InGaZnO4 in a low-density amorphous state at 5.53 g/cm³, Ga atom (neighbours O at 1.80, 1.81 and 1.91 Å; nearest metal Zn at 2.76 Å; 1.65 Å from the defect) with the most spin in its sphere at an O vacancy (charge +1; the missing O was bonded to 1 Ga and 2 Zn; nearest metals Ga at 1.6 Å, Zn at 1.9 Å, Ga at 3.0 Å, Zn at 3.2 Å and Ga at 3.7 Å) by HSE06 on r2SCAN geometries (remark: not checked against measurements; a learned potential made the glass; this method's Ga and In couplings were 30 to 70% too small in two measured radicals; the isotropic part lacks core polarization; this form is never the stable one in HSE06) → ⁶⁹Ga Fermi-contact hyperfine constant 1354 MHz, smallest-magnitude ⁶⁹Ga A-tensor principal value 1287 MHz, gallium-69 principal hyperfine parameter A of intermediate magnitude 1289 MHz, principal ⁶⁹Ga HFCC (largest in magnitude) 1487 MHz